Computed values

When the point defect N_C (site 5 of 6) in C6 Mo1 Si2 Ta3 (P3m1, No. 156) (1 in every 24 substituted) is calculated with r2SCAN, the a-axis lattice constant is 3.223 Å, the c lattice constant is 16.77 Å, the mean distance between the dopant and its 4 nearest neighbours is 2.032 Å and the relative change in mean atomic volume is -0.256 %. We ran rVV10 on Cd1 P1 S1 Se2 (C2/m, No. 12) and found that its lowest zone-center optical phonon frequency (negative if imaginary) is 14.17 cm^-1. We ran SCAN+rVV10 on the point defect H_i^{×} in Ba1 F6 V2 (P-31m, No. 162) (calculated in a cell of 27 atoms) (remark: not the ground state) and found that its M_tot per cell is 17 μB and its largest atomic spin magnetic moment is 2.582 μB. We ran HISS on a (100)-oriented surface of ordered Cd0.2Hg0.8S0.4Se0.6 (Imm2, No. 44) (8.5 Å thick film) and found that its computed energy band gap is 1.7 eV. When Mg1 Se2 Zr1 (P63/mmc, No. 194) is calculated with PBEsol, the conduction-band effective mass is 0.57 m_e. When the point defect V_O^{×} (next to 2 Ca and 3 In) in Ca1 In2 O4 (Cmcm, No. 63) (28-atom supercell, elemental reference states) is calculated with r2SCAN+D4, the formation enthalpy is 4.9 eV. We ran rMS-RPBEl on Al3 Hf12 Zr1 (P4/mmm, No. 123) and found that its density of electronic states g(E) within roughly 0.4 eV on either side of the Fermi level is 0.988 states/eV per atom. When a (110)-oriented surface of Co1 Hf1 In1 Ti1 (P4mm, No. 99) (8.4 Å thick film) is calculated with vdW-DF2, the density of electronic states g(E) within roughly 0.2 eV on either side of the Fermi level is 0.986 states/eV per atom and the largest atomic spin magnetic moment is 0.000 μB. When Ru substituting for Rh in TiRh3 (P63/mmc) (1 in 18) is calculated with HSE06, the density of electronic states g(E) within roughly 0.4 eV on either side of the Fermi level is 0.586 states/eV per atom. We ran vdW-DF2 on the point defect Al_In in B2 PdIn (1 in every 16 substituted) and found that its substitution energy E_sub is -0.7 eV. When a (11-20)-oriented surface of Ga1 Mg1 Zn1 (P-6m2, No. 187) (8.7 Å thick film) is calculated with r2SCAN+D3(BJ), the work function Φ is 4.3 eV. When a (010)-oriented surface of ordered AlP0.4As0.4Sb0.2 (Cm, No. 8) (8.0 Å thick film) is calculated with WC (remark: doubtful: it includes the strain energy of another functional's geometry), the specific surface energy is 0.8 J/m².